First-principles data

Calculations on an excess hydrogen atom in a-Pd₇₈Cu₆Si₁₆ (strongest binding site in one cell, Pd neighbor distances 1.80/1.84/1.92/1.99 Å) with r2SCAN (remark: a learned potential made the glass) yield a vibrational frequency of H in the fixed host (lowest of three modes) of 532 cm⁻¹, a vibrational frequency of H in the fixed host (middle of three modes) of 762 cm⁻¹ and a vibrational frequency of H in the fixed host (highest of three modes) of 882 cm⁻¹.
Calculations on an excess hydrogen atom in a-Ni₅₀Zr₅₀ (in one cell, at the highest saddle of the easiest endless path, with nearby atoms Ni 1.65, Zr 2.06, Zr 2.08, Zr 2.14 Å away) with r2SCAN (remark: a learned potential made the glass; no mode is imaginary here, as the unstable one also moves the host) yield a vibrational frequency of H in the fixed host (lowest of three modes) of 538 cm⁻¹, a vibrational frequency of H in the fixed host (middle of three modes) of 1161 cm⁻¹ and a vibrational frequency of H in the fixed host (highest of three modes) of 1371 cm⁻¹.
With rev-vdW-DF2, we obtain for the transition state for H diffusion into Pt(111) (7 H adatoms per cell (14.8 per nm²), the least tightly bound one between its lowest-energy adsorbed and absorbed (up to 2.15 Å deep) states, the rest staying on the surface) a vibrational frequency of H in the fixed host (lower of two modes across the path) of 1229 cm⁻¹ and a vibrational frequency of H in the fixed host (higher of two modes across the path) of 1340 cm⁻¹.
Calculations on the transition state for H diffusion into Rh(111) (6 H adatoms per cell (10.6 per nm²), the least tightly bound one between its lowest-energy adsorbed and absorbed (up to 2.15 Å deep) states, the rest staying on the surface) with rev-vdW-DF2 yield a vibrational frequency of H in the fixed host (lower of two modes across the path) of 1567 cm⁻¹ and a vibrational frequency of H in the fixed host (higher of two modes across the path) of 1647 cm⁻¹.
Calculations on the transition state for H diffusion into Ru(101̄0) (1.4 × 10¹⁴ H atoms/cm², between the preferred subsurface site in the top 2.15 Å and the preferred site 2.15–4.3 Å deep) with rev-vdW-DF2 yield a vibrational frequency of H in the fixed host (lower of two modes across the path) of 1751 cm⁻¹ and a vibrational frequency of H in the fixed host (higher of two modes across the path) of 1793 cm⁻¹.
Calculations on Al/Sc-terminated Al₃Sc(111) with H in a subsurface interstitial position (9 H adatoms per cell (10.3 nm⁻²), the most weakly bound one moved to its preferred site between 2.15 and 4.3 Å deep while the rest remain adsorbed) with rev-vdW-DF2 yield a vibrational frequency of H in the fixed host (lowest of three modes) of 718 cm⁻¹, a vibrational frequency of H in the fixed host (middle of three modes) of 1051 cm⁻¹ and a vibrational frequency of H in the fixed host (highest of three modes) of 1075 cm⁻¹.
With rev-vdW-DF2, we obtain for subsurface interstitial H in stepped Ir(211) (1.4 × 10¹⁴ H atoms/cm², most stable position down to a depth of 2.15 Å) a vibrational frequency of H in the fixed host (lowest of three modes) of 658 cm⁻¹, a vibrational frequency of H in the fixed host (middle of three modes) of 1155 cm⁻¹ and a vibrational frequency of H in the fixed host (highest of three modes) of 1210 cm⁻¹.
Calculations on the transition state for H diffusion into Nb(110) (between the most stable adsorbed and absorbed (≤ 2.15 Å deep) states of H, at 1.6 atoms/nm²) with rev-vdW-DF2 yield a vibrational frequency of H in the fixed host (lower of two modes across the path) of 1230 cm⁻¹ and a vibrational frequency of H in the fixed host (higher of two modes across the path) of 1815 cm⁻¹.
With rev-vdW-DF2, we obtain for the transition state for H diffusion into Pd(111) (between the most stable adsorbed and absorbed (≤ 2.15 Å deep) states of H, at 1.7 atoms/nm²) a vibrational frequency of H in the fixed host (lower of two modes across the path) of 1264 cm⁻¹ and a vibrational frequency of H in the fixed host (higher of two modes across the path) of 1266 cm⁻¹.
Calculations on the transition state for diffusion of H into the Ru/Si-terminated CsCl-type RuSi(110) surface (between the most stable adsorbed and absorbed (≤ 2.15 Å deep) states of H, at 1.4 atoms/nm²) with rev-vdW-DF2 yield a vibrational frequency of H in the fixed host (lower of two modes across the path) of 353 cm⁻¹ and a vibrational frequency of H in the fixed host (higher of two modes across the path) of 996 cm⁻¹.
Calculations on subsurface interstitial H under the Ni/Si-terminated NiSi(010) surface (axes b < a < c, 1.7 H atoms/nm², most stable site 2.15 to 4.3 Å deep) with rev-vdW-DF2 yield a vibrational frequency of H in the fixed host (lowest of three modes) of 590 cm⁻¹, a vibrational frequency of H in the fixed host (middle of three modes) of 767 cm⁻¹ and a vibrational frequency of H in the fixed host (highest of three modes) of 1087 cm⁻¹.
Calculations on atomic H on the stepped Mo(321) surface (1.8 H/nm², most stable site) with rev-vdW-DF2 yield a vibrational frequency of H in the fixed host (lowest of three modes) of 358 cm⁻¹, a vibrational frequency of H in the fixed host (middle of three modes) of 1166 cm⁻¹ and a vibrational frequency of H in the fixed host (highest of three modes) of 1256 cm⁻¹.